Crystal	Symmetry	Case	Functional	Remark	Result	measured
Co2ScC	P6_222, hexagonal	-	DFT-PBEsol	-	electronic density of states near the Fermi level (within about 0.4 eV) 0.872 states/eV per atom	-
Cu2Ni2Co3	R3m, rhombohedral	under 9 GPa	EAM (force field)	-	volume per atom 10.7 A^3/atom	-
ReMo2S4Se2	Cm, monoclinic	under 1 GPa	r2SCAN+D3(BJ)	-	unit-cell edge length a 12.42 angstrom; b lattice parameter 3.214 angstrom; c 9.597 angstrom; theoretical density 6.688 g/cc; avg. NN distance rNN 2.412 angstrom; minimum first-shell distance around Mo 2.377 angstrom	-
PbSn3Nb2	Fdd2, orthorhombic	-	DFT-HSE06	-	calculated bandgap energy 0.00 eV	-
GdRbSeS	P2/m, monoclinic	lattice fixed to that of CsGdSeS	DFT-r2SCAN	-	Debye temperature (elastic) 219.7 K	-
TiLu2CaP4	P2/m, monoclinic	-	DFT-r2SCAN	-	volume per atom 20.2 A^3/atom	-
BiHBrI	P3m1, trigonal	-	TASK	-	calculated bandgap energy 1.50 eV	-
Hg3Cd2S5	R3m	on the lattice of Pb3Cd2S5	LAK	-	calculated minimum direct band gap 0.288 eV	-
Al3S4	Cmmm	-	PET-MAD-S 1.6 (machine-learned potential)	-	shear modulus (VRH average) 55.57 GPa; Young's modulus (Voigt–Reuss–Hill average) 133.4 GPa; isotropic Poisson ratio (VRH) 0.200; polycrystalline P-wave velocity 7.214 km/s; polycrystalline transverse sound velocity 4.416 km/s; Debye temperature (elastic) 560.0 K	-
Cd5Zn3S7Te	Cm	-	DFT-HSE06	-	volume per atom 24.3 A^3/atom	-
CdHgGe2P3As	P1	-	PET-OMat-S (machine-learned potential)	-	softest optical mode frequency at q = 0 (negative if unstable) 41.42 cm⁻¹	-
C8H18N2O4	C2/m, monoclinic	under 4 GPa	sX-LDA	-	conduction-band effective mass 1.48 m_e	-
C9H5N	P-1, triclinic	under 0.5 GPa	optB88-vdW	-	calculated minimum direct band gap 2.902 eV	-
Ti4Zr2GeAs2	Amm2, orthorhombic	under 3 GPa	WC	-	electronic density of states near the Fermi level (within about 0.2 eV) 0.536 states/eV per atom	-
TiMo2Si3C6	P3m1	-	DFT-PBEsol	-	volume per atom 11.4 A^3/atom	-
Rh3Li2NaS6	R-3, rhombohedral	[0001] axis strained uniaxially by +0.8%	mTASK	-	harmonic average of the effective mass of holes over crystal directions 1.235 m_e	-
Cu2KRbH4	F-43m, cubic	-	DFT-r2SCAN	-	harmonic average of the effective mass of holes over crystal directions 0.696 m_e	-
SnSe	Imm2, orthorhombic	-	optB88-vdW	-	E_f -0.54 eV atom⁻¹	SnSe (Pnma): formation enthalpy -21.5 kcal/mol (298 K)
RuCo8	I4/mmm, tetragonal	-	DFT-r2SCAN	doubtful: two programs disagree under PBEsol	net magnetic moment μ 1.84 μB/atom	-
BaSi7P10	P1, triclinic	+1.6% equibiaxial strain in (001)	DFT-PBEsol	-	volume per atom 20.6 A^3/atom	-
Sn4CuPd2Ni	C2/m, monoclinic	-	DFT-PBEsol	-	E_f -0.37 eV atom⁻¹	-
HfCu2Te3	C2/m, monoclinic	[100] axis strained uniaxially by -3.6%	BEEF-vdW	-	calculated bandgap energy 0.31 eV	-
Sr2Co3Sb4	P-4m2	-	DFT-PBEsol	-	electronic density of states near the Fermi level (within about 0.2 eV) 0.734 states/eV per atom; DOS spin polarization near EF -6.82 %; shear modulus (VRH average) 37.06 GPa; Young's modulus (Voigt–Reuss–Hill average) 95.03 GPa; elastic stiffness coefficient c11 137.5 GPa; elastic stiffness coefficient c12 43.82 GPa	-
Zr4TiMg5	P4/mmm	+1% biaxial strain in the (001) plane	HSE12	-	electronic density of states near the Fermi level (within about 0.2 eV) 0.307 states/eV per atom	-
InZn4Cu5	P4/mmm, tetragonal	[110] axis strained uniaxially by -0.8%	DFT-HSE06	-	volume per atom 13.8 A^3/atom	-
4H-SnS2	-	[11-20] axis strained uniaxially by -1%	DD-r2SCANH	-	photon energy at which the absorption coefficient reaches 10 μm⁻¹ 3.526 eV; reflectance at 589 nm 20.94 %; n at 589 nm 2.687; optical extinction coefficient at a wavelength of 589 nm 0.000; n at 193 nm 3.253; optical extinction coefficient at a wavelength of 193 nm 1.640	unstrained SnS2 (P-3m1): refractive index 2.16 (at 589 nm, least principal value)
InAlSi2S6	P312, trigonal	-	HSE06+D3	-	elastic stiffness coefficient c33 19.16 GPa; elastic stiffness coefficient c44 2.61 GPa; isotropic Poisson ratio (VRH) 0.267	-
C6H11NO2	P-1, triclinic	[010] axis strained uniaxially by +1%	HSE06+D3(BJ)	doubtful: a label or description may not fit the structure that was computed	calculated minimum direct band gap 6.600 eV; harmonic average of the effective mass of holes over crystal directions 3.627 m_e	-
α-PbO2-type GeO2	Pbcn	-	evGW@r2SCAN	-	calculated bandgap energy 5.19 eV	GeO2 (rutile, P42/mnm): band gap 4.68 eV
MoCu3Se4	P-43m	-	DFT-PBEsol	-	volume per atom 21.0 A^3/atom	-
Ba3Cd4Ge2	C2/m	on the lattice of Ba3Zn4Ge2	DFT-r2SCAN	-	electronic density of states near the Fermi level (within about 0.2 eV) 0.560 states/eV per atom	-
Cu2PdCo2	C2/m, monoclinic	-	PET-OMat-S (machine-learned potential)	-	volume per atom 12.2 A^3/atom	-